{"compound": "monoclinic HfO2", "space_group": "P21/c", "system": "Si on Hf's site next to W on Hf's site, charge +1, spin 1/2, about C1 symmetry", "method": "DD-PBE0 on HSE06 geometries", "sum of Hf atomic spin populations [electrons]": 0.04, "sum of O atomic spin populations [electrons]": 0.22, "sum of Si atomic spin populations [electrons]": 0.00, "sum of W atomic spin populations [electrons]": 0.75}